{"formula": "La2NP", "sg": "P4/nmm, No. 129", "case": "pressurized to 2 GPa", "xc": "GGA-PBEsol", "volume [Å³ per atom]": 22.7}
{"formula": "Al2SSe2", "sg": "Cc, No. 9", "case": "-1% [001] uniaxial strain", "xc": "HSE06", "lattice parameter a [Å]": 11.66, "b-axis lattice constant [Å]": 6.661, "cell parameter along the c axis [Å]": 7.277, "density ρ [g/cc]": 3.336, "mean distance to the closest neighbouring atom [Å]": 2.276, "d_min(Al–first shell) [Å]": 2.181}
{"formula": "Ga2Al4N3P3", "sg": "Cm", "case": "+2% biaxial strain in the (100) plane", "xc": "r²SCAN", "volume [Å³ per atom]": 15.5}
{"formula": "C12H8AgN5Te3", "sg": "C2, No. 5", "xc": "DD-r²SCANH", "computed band-gap energy [eV]": 1.66}
{"formula": "Ca3Ta2O3S4", "sg": "P63, No. 173", "xc": "SevenNet-l3i5 (machine-learned potential)", "enthalpy of formation [eV atom⁻¹]": -2.08}
{"formula": "Fe3Ir2PdNi6", "sg": "Pmm2", "case": "+1.2% biaxial strain in the (001) plane", "xc": "HSE06", "computed band-gap energy [eV]": 0.00}
{"formula": "Cu2MgSnS3Se", "sg": "Cc", "xc": "GGA-PBEsol", "remark": "doubtful: the average over energy may be far from the value at the Fermi level itself, and can even change the other way", "density of states N(E) averaged over approximately E_F ± 0.4 eV [states/eV per atom]": 0.280}
{"formula": "HfZrTi2Mn2Ru2", "sg": "P-4m2", "xc": "SevenNet-l3i5 (machine-learned potential)", "C44 [GPa]": 14.65, "isotropic Poisson ratio (VRH)": 0.433, "polycrystalline longitudinal sound velocity [km s⁻¹]": 4.962, "transverse wave speed c_T in a polycrystalline solid [km s⁻¹]": 1.704, "Debye temperature from elastic wave velocities [K]": 231.3}
{"formula": "Cs2K2Zn4Sb3P", "sg": "Cm, No. 8", "case": "+0.8% [001] uniaxial strain", "xc": "r²SCAN", "E(ε) − E(0) [meV per atom]": 0.437, "σ (uniaxial, tension positive) [GPa]": 0.598}
{"formula": "CrNi", "sg": "Pm-3m, No. 221", "xc": "GGA-PBEsol", "volume [Å³ per atom]": 11.6}
{"formula": "Sn4H8N2S2", "sg": "C2/c, No. 15", "case": "(001) biaxial strain, ε_∥ = +2%, ε_⊥ = 0", "xc": "r²SCAN", "electron band mass [m0]": 0.71}
{"formula": "Kr", "sg": "Fm-3m", "case": "at 4.5 GPa", "xc": "HSE06+D3", "volume [Å³ per atom]": 32.7}
{"formula": "ZrTaSnS6", "sg": "Cm, No. 8", "case": "(001) in-plane biaxial strain of -0.5%", "xc": "rev-vdW-DF2", "volume [Å³ per atom]": 21.7}
{"formula": "CaIn2Se4", "sg": "P-42m, No. 111", "xc": "r²SCAN", "volume [Å³ per atom]": 32.4}
{"formula": "CdAuF5", "sg": "P-1, No. 2", "case": "(001) in-plane biaxial strain of -0.75%", "xc": "HSE06", "remark": "doubtful", "m_h* (harmonic average over directions) [m0]": 2.020}
{"formula": "Ba6Zn2GaIn3", "sg": "Immm, No. 71", "xc": "r²SCAN", "density ρ [g/cc]": 5.165, "mean distance to the closest neighbouring atom [Å]": 3.613, "⟨d_NN⟩ (Ga site, 8-fold coordination) [Å]": 3.626}